Simulation summary

According to r2SCAN meta-GGA, the (11-20) surface of ScPdGa in P-6m2 (13.1 Å film) has an E$_{vac}$ − E$_F$ of 4.35 eV. At the DFT (PBEsol) level, the (100) surface of Zr4ZnIn in C2/m (14.6 Å film) shows an E$_{vac}$ − E$_F$ of 3.60 eV. According to r2SCAN meta-GGA, the (1 0 0) surface of tetragonal Cr$_8$V in I4/mmm, tetragonal (d$_{slab}$ = 4.2 Å) (remark: doubtful: the cells may be in different spin or electronic states, so their differences needn't come from the stated change) has an E$_{vac}$ − E$_F$ of 3.75 eV. At the r²SCAN+D4+SOC level, the (1 1 0) surface of tetragonal BiAg$_5$Mg$_4$ in P4/mmm, tetragonal (d$_{slab}$ = 7.1 Å) shows an E$_{vac}$ − E$_F$ of 4.00 eV. According to DFT (PBEsol), the (1 1 0) surface of B2 ZnRh (d$_{slab}$ = 10.5 Å) has an E$_{vac}$ − E$_F$ of 4.96 eV. At the TM level, the (010) surface of Ag3SeF2 in Immm (5.2 Å film) (remark: doubtful) shows an E$_{vac}$ − E$_F$ of 5.21 eV. According to HSE06 hybrid DFT, the (11-20) surface of Cr2GaC in R-3m (4.3 Å film) (remark: doubtful) has an E$_{vac}$ − E$_F$ of 4.30 eV. According to DFT (PBEsol), the (010) surface of HfZrGe2 in Pmc21 (10.7 Å film) has an E$_{vac}$ − E$_F$ of 3.84 eV. According to HISS, the (010) surface of ScMo5 in Cmmm (9.6 Å film) has an E$_{vac}$ − E$_F$ of 3.87 eV. At the r2SCAN meta-GGA level, the (0 1 0) surface of orthorhombic Au$_5$Pd$_6$Fe in Cmmm, orthorhombic (d$_{slab}$ = 6.0 Å) shows an E$_{vac}$ − E$_F$ of 5.15 eV. According to HSE06 hybrid DFT, the (001) surface of MoNiB2 in Pnma (4.5 Å film) (remark: doubtful) has an E$_{vac}$ − E$_F$ of 4.33 eV. According to HSE06 hybrid DFT, a (101)-oriented slab of SnV$_8$ (~12 Å thick ({310} of the parent cubic lattice), outermost Sn replaced by Pb) (remark: doubtful: this k-mesh is coarse for a metal) has an E$_{vac}$ − E$_F$ of 3.59 eV. In the lab, Fe (Im-3m) shows a work function of 4.4 eV (photoelectric). At the r2SCAN meta-GGA level, the (11$\bar{2}$0) surface of hexagonal iron in P6/mmm, hexagonal (d$_{slab}$ = 5.7 Å) (remark: doubtful) shows an E$_{vac}$ − E$_F$ of 4.82 eV. At the r2SCAN meta-GGA level, the (100) surface of Cs2TcBr4I2 in I4/mmm (3.9 Å film) shows an E$_{vac}$ − E$_F$ of 5.45 eV. According to DFT (PBEsol), the (0 1 0) surface of monoclinic CrTi$_2$HfC$_4$ in C2/m, monoclinic (d$_{slab}$ = 7.7 Å) has an E$_{vac}$ − E$_F$ of 3.73 eV. At the BEEF-vdW level, the (1 1 0) surface of monoclinic Nb$_8$TaTi$_2$ in C2/m, monoclinic (d$_{slab}$ = 8.6 Å) shows an E$_{vac}$ − E$_F$ of 3.96 eV.